When GaInS₂ [I4/mcm, #140] is calculated with r2SCAN+rVV10, the calculated density is 4.52 g/cm3 and the cohesive energy per atom is 3.61 eV/atom. When Ca₂Ir₃Na₃O₁₂ [P-62m, #189] is calculated with PBE, the enthalpy of formation is -1.43 eV/atom.